Simulation summary

1. Ti$_2$CN (Pmmn, #59), neutral C on the N site ($\mathrm{C_{N}}$), 32-atom supercell: PBEsol mean density of states in a window of roughly ±0.4 eV centred on E$_F$ 0.261 states/eV per atom